| Formula | Symmetry | System | Functional | Remark | Result |
|---|---|---|---|---|---|
| zinc-blende SiGe | - | vanadium dopant on a silicon site, an ordered alloy, charge -1, spin 1, about Td symmetry, nucleus: Ge with 3 Si at 2.38 to 2.39 Å and 1 V at 2.47 Å, 2.47 Å from the atom with the most spin, mean of 4 alike | hybrid DFT (HSE06) | the isotropic part lacks core polarization | isotropic ⁷³Ge hyperfine constant 24.1 MHz; uniaxial part (A∥ − A_iso)/2 of the Ge-73 hyperfine tensor 1.30 MHz |
| the reaction SiH3N(CH3)2* → N(CH3)2* + SiH3* on Si-terminated NiSi2(111) precovered with 5.2 CH2CHCH2 per nm² | - | 1.15 nm² cell | harmonic transition-state theory on rev-vdW-DF2 | this method missed its lab check on clean surfaces' barriers; the surface itself rearranges; the layer has a lower arrangement that the search missed; the barrier may be too high, as the path starts above the reactants' lowest state; the search may have missed a lower arrangement of the layer; the path may rise further; only an estimate, as no saddle converged; may be too fast, as any rise to the separated fragments isn't counted | 200 °C forward rate constant, log10(k/s⁻¹) -16.3; 300 °C forward rate constant, log10(k/s⁻¹) -11.7; 400 °C forward rate constant, log10(k/s⁻¹) -8.4 |
| (CH3)2NNH2 adsorbed on the Ru(0001) surface precovered with 5.9 × 10^14 CH3/cm² | - | surface cell area 1.02 nm² | rev-vdW-DF2 | - | closest N(ads)–Ru(surf) contact 2.25 Å; longest C-N bond length in the adsorbate 1.46 Å; intramolecular N–N bond length of the adsorbed species 1.45 Å |
| surface-fluorinated α-Al2O3(0001), 10.2 F nm⁻² | - | ligand transfer F* + BCl3 → Cl* + BFCl2, which hands Cl to a top Al atom (originally bonded to 2 O and 2 F; already with 2 Cl in place of as many F), 1.37 nm² surface cell | r2SCAN+rVV10 | not checked against measurements; the starting surface has a lower form | pre-reaction adsorption energy, negative for a bound state -0.51 eV |
| amorphous In-Zn-O with In:Zn = 1:5 | - | O atom (bonded to 4 Zn; 3.97 Å from the defect) at interstitial H (charge +1; as a hydroxyl; nearest metals Zn at 2.4 Å, Zn at 2.4 Å, Zn at 2.6 Å, Zn at 2.6 Å and In at 2.7 Å) | DFT (r2SCAN) | not checked against measurements; a learned potential made the glass; without the cell's charged background, about 0.2 eV higher per unit of positive charge; with the core hole its sign may differ | O 1s XPS binding energy shift (initial-state approximation) referenced to the mean of all O sites in the defect-free film 0.15 eV; defect-induced initial-state shift in the O 1s binding energy of the same atom 0.12 eV |
| clean (-111) facet of m-HfO2 | - | ligand transfer O* + MoF6 → O-MoF5* + F*, which hands F to a top Hf atom (originally bonded to 6 O), 1.31 nm² surface cell | rev-vdW-DF2//r2SCAN+rVV10 | not checked against measurements; a halogen has also taken the site of a surface O | ΔE (separated reactants → product, best site) -3.21 eV |
| zirconium disilicide | Cmcm | Ar_i migration, Ar_Si configuration at rest, fastest-diffusing direction [100], Ar pressure 1 bar, dilute-solution approximation, compound formation suppressed | RPBE + harmonic transition-state theory on rescaled r2SCAN geometries and vibrations | not checked against measurements; the small cell strains the saddle, raising its energy; one saddle of the network is mostly a move of host atoms, with an assumed prefactor; reaching this path from the most stable site may cost more | log₁₀[Φ/(atoms m⁻¹ s⁻¹)] at 100 °C -108.2; log₁₀[Φ/(atoms m⁻¹ s⁻¹)] at 400 °C -53.3; log₁₀[Φ/(atoms m⁻¹ s⁻¹)] at 800 °C -27.8 |
| O2* → 2 O* on acac-precovered Ir(111) (3.1 acac/nm²) | - | 1.61 nm² cell, acac: acetylacetonate | harmonic transition-state theory on RPBE//rev-vdW-DF2 | the layer rearranges into a lower form than its reference; an adsorbed state may be short-lived; the layer has a lower arrangement that the search missed; counts from the reactant's rearranged layer; the search may have missed a lower arrangement of the layer | 200 °C forward rate constant, log10(k/s⁻¹) 12.2; 300 °C forward rate constant, log10(k/s⁻¹) 12.4; 400 °C forward rate constant, log10(k/s⁻¹) 12.5 |
| dimolybdenum carbide | Pbcn | Cl trapped at a vacancy of Mo | r2SCAN+rVV10 on rescaled r2SCAN geometries | not checked against measurements; the lowest interstitial has a host atom off its site, which may take a high barrier to reach; in the undisturbed crystal it would dissolve less, bind to vacancies more strongly and perhaps move faster | log10 of the vacancy concentration per host atom required to trap 50% of the Cl at 100 °C -55.9; log10 of the vacancy concentration per host atom required to trap 50% of the Cl at 400 °C -31.1; log10 of the vacancy concentration per host atom required to trap 50% of the Cl at 800 °C -19.6 |
| a-In2O3 | - | In atom (with a share of the trapped electrons; neighbours O at 2.07, 2.12, 2.17 and 2.50 Å; nearest metal In at 2.89 Å; 1.9 Å from the defect) at an O vacancy with one H 3.3 Å away (charge -1; as H on metal; the missing O was bonded to 3 In; the metals nearest to the vacant site are In at 1.4 Å, In at 1.9 Å, In at 2.3 Å, In at 3.1 Å and In at 3.8 Å) | HSE06 on r2SCAN geometries | such values missed their lab check, which had only other elements; a learned potential made the glass; metals trap two of the electrons, and in HSE06 such forms are almost never as stable as charge +1; the sign means little, as η is near 1 | indium-115 quadrupolar coupling C_Q -168 MHz; asymmetry parameter η of the electric field gradient tensor 0.94 |
| amorphous In-Ga oxide (In:Ga = 1:5) | - | Ga atom (bonded to 4 O; 3.10 Å from the defect) at an O vacancy (charge +2; the missing O was bonded to 2 In and 2 Ga; nearest metals Ga at 1.7 Å, Ga at 2.2 Å, In at 2.5 Å, In at 2.9 Å and Ga at 3.1 Å) | DFT (r2SCAN) | not checked against measurements; a learned potential made the glass; includes a lasting rearrangement of the glass; without the cell's charged background, about 0.2 eV higher per unit of positive charge; with the core hole its sign may differ | Ga 1s XPS binding energy shift (initial-state approximation) referenced to the mean of all Ga sites in the defect-free film 0.27 eV; defect-induced initial-state shift in the Ga 1s binding energy of the same atom 0.20 eV |
| rock-salt lead selenide | Fm-3m | interstitial platinum atom, chemical potentials referenced to the elemental phases | rev-vdW-DF2 with HSE06 band edges | a lower state may be missing; not checked against measurements | formation energy with the Fermi level at midgap 1.33 eV; energetically most favorable charge state, Fermi level halfway between VBM and CBM 0.00 e |
| dangling bond on an As atom bonded to two Ga and one Al, close to the interface of As-terminated GaAs(001) with Al2O3 | - | 1.0 Å into the GaAs from interface 2, the lower As-terminated (001) face of GaAs against Al2O3, total charge +1, reaction: among the atoms of As-H, a step that breaks As-H and forms As-H and As-As | DFT (r2SCAN) | one path at one site in one model; a more direct path may be much lower; not checked against measurements | ETS − EIS 1.07 eV; activation energy for the reverse reaction, Ea,r 1.42 eV |
| hexagonal La2O3 | P-3m1 | Al on La's site next to F on O's site, charge +1, at a 6-fold site of O, Cs symmetry, atom: the defect's F, with 5 La and 6 O as neighbours | DFT (r2SCAN) | - | on-site force constant along the stiffest axis (all other atoms fixed) 4.84 eV/Å²; self-force constant along the middle principal axis with the rest of the lattice frozen 2.77 eV/Å²; smallest eigenvalue of the on-site force-constant matrix with all other atoms held fixed 2.68 eV/Å² |
| O-deficient site (V_O) with added H close to the a-ZrO2/a-Al2O3 interface | - | distance from interface 1 into the amorphous Al2O3: 0.1 Å | TASK | one site in one model; includes a wider rearrangement of the stack; the same calculation in HSE06 missed its lab check | thermodynamic charge-state transition energy (0/-1) measured from the valence band top of amorphous ZrO2 4.28 eV |
| wet hydrolysis step breaking the Si–C bond of SiF3–CH2NH2, a low-k film cluster model with or without prior plasma exposure | - | in neat water with 3 additional explicit waters, associative route | ωB97M-V/C-PCM//B3LYP-D4 | this method missed its lab check | Gibbs free energy of the product complex relative to the separated reactants at 25 °C -161.7 kJ/mol |